Calculated properties

rhombohedral CHgOSn (space group R3m, No. 160), (11-20) surface plane, film thickness 3.6 Å | WC | VBM depth below vacuum: 4.91 eV
cubic Ba₂O₆RuTi (space group Fm-3m, No. 225), Zr_Ti center, 1 out of 4 | PBEsol | density of states N(E) averaged over approximately E_F ± 0.4 eV: 0.305 states/eV per atom | DOS spin polarization near E_F: -46.30 % | M_tot per cell: 7.998 μB | largest atomic spin magnetic moment: 1.029 μB
monoclinic ordered Ge₂.₅Si₀.₅N₄ (space group Pm, No. 6), Al_Ge center (site 2 of 5), 1 out of 10 | PBEsol (remark: doubtful) | M_tot per cell: 0.001 μB | largest atomic spin magnetic moment: 0.000 μB
WMoSe3Te (space group P3m1), neutral Se-on-W antisite (next to 6 Se), 36-atom cell, from the pure elements | PET-OMat-S+D3(BJ) (machine-learned potential) | formation energy: 3.89 eV
hexagonal titanium (space group P6/mmm, No. 191), (0001) surface plane, film thickness 10.4 Å | PBEsol (remark: doubtful: it includes the strain energy of another functional's geometry) | E_surf: 2.64 J m⁻² [measured: Ti (phase not stated): mean surface energy 1.7 J/m² (high temperature, printed temperature unit doubtful)]
CdPbTe₂, neutral V_Pb center in a sheet, 36-atom host supercell | PBE+D3(BJ) (remark: doubtful) | M_tot per cell: 0.003 μB | largest atomic spin magnetic moment: 0.001 μB
orthorhombic GeSiW (space group Ibam, No. 72) | MACE-MPA-0 (machine-learned potential) | bulk modulus B_0: 234 GPa
4H-copper | PBE | lattice parameter a: 2.563 Å | c lattice constant: 8.431 Å | crystal density: 8.800 g/cc | mean nearest-neighbor separation: 2.563 Å | closest atom–atom distance: 2.563 Å [measured: Cu (Fm-3m): density 8960 kg/m³ (at STP)]
1T-titanium diselenide, two-dimensional (2D) nanosheet, N = 4 layers | optB86b-vdW | WF: 5.51 eV
W3Mo5 (space group Pmmm), neutral Mo vacancy (site 1 of 4), 32-atom cell | PBE | mean outward displacement of first-shell atoms from the defect site: -0.017 Å | max. displacement of host atoms: 0.030 Å
orthorhombic NbO₈Ti₃ (space group Cmmm, No. 65), In_Ti center (site 2 of 2), 1 out of 6 | WC | density of states N(E) averaged over approximately E_F ± 0.4 eV: 0.397 states/eV per atom
sodium sulfide, (111)-cut slab, ≈11 Å thick, Na → Ag substitution at the outermost Na sites | MS2 | electron affinity: 4.37 eV
tetragonal ordered Ge₀.₅Si₂.₅N₄ (space group I-4, No. 82), neutral V_N center (next to 1 Ge and 2 Si), 28-atom supercell, elemental reference states | revPBE (remark: doubtful: it includes the strain energy of another functional's geometry) | formation energy: 3.65 eV
BiSbI6 (space group R3) | PBE+D3(BJ) (remark: without LO-TO splitting) | highest-frequency Γ mode without LO–TO splitting: 156 cm-1
SnGe (space group P63/mmc), (10-10) surface, 10.7 Å film | PBE (remark: doubtful) | E_surf: 0.41 J m⁻²
trigonal ordered GaTe₀.₂₅Se₀.₇₅ (space group P3m1, No. 156), Zn_Ga center (site 2 of 4), 1 out of 16 | PBE+D3(BJ) | lattice parameter a: 3.862 Å | c lattice constant: 15.85 Å | avg. dopant–NN distance (4 neighbors): 2.456 Å | volume change per atom: -1.246 %